Simulation summary

With r2SCAN+SOC, we obtain for Rb2LiIrI6 (space group P-3m1) a formation energy of -1.2 eV/atom.
With PET-OMat-S (machine-learned potential), we obtain for VCo2Zn (space group P4/mmm) a formation energy of -0.2 eV/atom.
With rev-vdW-DF2, we obtain for TaVGa2 intermetallic (space group Amm2) a formation energy of -0.1 eV/atom.
With r2SCAN+D3(BJ), we obtain for the scandium aluminum chloride ScAlCl6 (space group C2) a formation energy of -2.2 eV/atom.
With rVV10, we obtain for Al4TeSe2S (space group Pm) a formation energy of -0.7 eV/atom.
Calculations on the silver zinc lead selenide Ag2ZnPbSe4 (space group I-4) with GAM yield a formation energy of -0.2 eV/atom.
With SG4, we obtain for the titanium zirconium carbide TiZr5C3 (space group R3) a formation energy of -0.6 eV/atom.
With HSE06, we obtain for MgYAlSn2 intermetallic (space group P3m1) a formation energy of -0.4 eV/atom.
Calculations on ordered Hf1.5Ti1.5In (space group C222) with r2SCAN yield a formation energy of -0.2 eV/atom.
Calculations on Ca2CuGa intermetallic (space group Fm-3m) with SCAN yield a formation energy of -0.2 eV/atom.
Calculations on LaPdAl4Ge2 (space group R-3m) with r2SCAN yield a formation energy of -0.6 eV/atom.
Calculations on Pb6STe5 (space group P-3m1) with MACE-MPA-0 (machine-learned potential) yield a formation energy of -0.4 eV/atom.